pyrite-type lead dioxide in Pa-3
functional: r²SCAN
square root of the per-axis mean-square displacement (MSD) of Pb at 298 K: 0.072 angstrom
square root of the per-axis mean-square displacement (MSD) of O at 298 K: 0.099 angstrom

Cu2MnInS4 in I-42m
functional: r²SCAN
square root of the per-axis mean-square displacement (MSD) of Cu at 298 K: 0.122 angstrom
square root of the per-axis mean-square displacement (MSD) of Mn at 298 K: 0.108 angstrom
square root of the per-axis mean-square displacement (MSD) of In at 298 K: 0.109 angstrom
square root of the per-axis mean-square displacement (MSD) of S at 298 K: 0.103 angstrom

CoAuS2 in P6_3/mmc
functional: r²SCAN
square root of the per-axis mean-square displacement (MSD) of Co at 298 K: 0.061 angstrom
square root of the per-axis mean-square displacement (MSD) of Au at 298 K: 0.109 angstrom
square root of the per-axis mean-square displacement (MSD) of S at 298 K: 0.067 angstrom

CaGa2P2 in P6_3/mmc
functional: r²SCAN
square root of the per-axis mean-square displacement (MSD) of Ca at 298 K: 0.091 angstrom
square root of the per-axis mean-square displacement (MSD) of Ga at 298 K: 0.087 angstrom
square root of the per-axis mean-square displacement (MSD) of P at 298 K: 0.082 angstrom

CrH2 (chromium dihydride) in I4/mmm
functional: r²SCAN
square root of the per-axis mean-square displacement (MSD) of Cr at 298 K: 0.075 angstrom
square root of the per-axis mean-square displacement (MSD) of H at 298 K: 0.138 angstrom

FeVO4 (iron vanadate) in Cmcm
functional: r2SCAN+U
square root of the per-axis mean-square displacement (MSD) of Fe at 298 K: 0.074 angstrom
square root of the per-axis mean-square displacement (MSD) of V at 298 K: 0.066 angstrom
square root of the per-axis mean-square displacement (MSD) of O at 298 K: 0.085 angstrom

ZrFe4P2 in P42/mnm
functional: r²SCAN
square root of the per-axis mean-square displacement (MSD) of Zr at 298 K: 0.079 angstrom
square root of the per-axis mean-square displacement (MSD) of Fe at 298 K: 0.085 angstrom
square root of the per-axis mean-square displacement (MSD) of P at 298 K: 0.086 angstrom

ZrGe2 (zirconium digermanide) in Cmcm
functional: r²SCAN
square root of the per-axis mean-square displacement (MSD) of Zr at 298 K: 0.063 angstrom
square root of the per-axis mean-square displacement (MSD) of Ge at 298 K: 0.073 angstrom

CrNb2O6 in P4_2/mnm
functional: r2SCAN+U
square root of the per-axis mean-square displacement (MSD) of Cr at 298 K: 0.055 angstrom
square root of the per-axis mean-square displacement (MSD) of Nb at 298 K: 0.066 angstrom
square root of the per-axis mean-square displacement (MSD) of O at 298 K: 0.072 angstrom

K3InP2 in Ibam
functional: r2SCAN+rVV10
square root of the per-axis mean-square displacement (MSD) of K at 298 K: 0.177 angstrom
square root of the per-axis mean-square displacement (MSD) of In at 298 K: 0.115 angstrom
square root of the per-axis mean-square displacement (MSD) of P at 298 K: 0.128 angstrom

BaNb4O6 in P4/mmm
functional: r²SCAN
square root of the per-axis mean-square displacement (MSD) of Ba at 298 K: 0.080 angstrom
square root of the per-axis mean-square displacement (MSD) of Nb at 298 K: 0.052 angstrom
square root of the per-axis mean-square displacement (MSD) of O at 298 K: 0.071 angstrom

Ra2PbO4 in I4/mmm
functional: r²SCAN
square root of the per-axis mean-square displacement (MSD) of Ra at 298 K: 0.091 angstrom
square root of the per-axis mean-square displacement (MSD) of Pb at 298 K: 0.065 angstrom
square root of the per-axis mean-square displacement (MSD) of O at 298 K: 0.118 angstrom

Sc3GeSe2 in Immm
functional: r²SCAN
square root of the per-axis mean-square displacement (MSD) of Sc at 298 K: 0.085 angstrom
square root of the per-axis mean-square displacement (MSD) of Ge at 298 K: 0.075 angstrom
square root of the per-axis mean-square displacement (MSD) of Se at 298 K: 0.077 angstrom

Co(CH4N2S)2(SCN)2 in P-1
functional: r2SCAN+rVV10
square root of the per-axis mean-square displacement (MSD) of Co at 298 K: 0.134 angstrom
square root of the per-axis mean-square displacement (MSD) of C at 298 K: 0.135 angstrom
square root of the per-axis mean-square displacement (MSD) of N at 298 K: 0.160 angstrom
square root of the per-axis mean-square displacement (MSD) of H at 298 K: 0.220 angstrom
square root of the per-axis mean-square displacement (MSD) of S at 298 K: 0.152 angstrom

Li2CrF6 in P2_1/c
functional: r2SCAN+U
square root of the per-axis mean-square displacement (MSD) of Li at 298 K: 0.127 angstrom
square root of the per-axis mean-square displacement (MSD) of Cr at 298 K: 0.079 angstrom
square root of the per-axis mean-square displacement (MSD) of F at 298 K: 0.108 angstrom

tr6-calcium disilicide
functional: r²SCAN
square root of the per-axis mean-square displacement (MSD) of Ca at 298 K: 0.094 angstrom
square root of the per-axis mean-square displacement (MSD) of Si at 298 K: 0.084 angstrom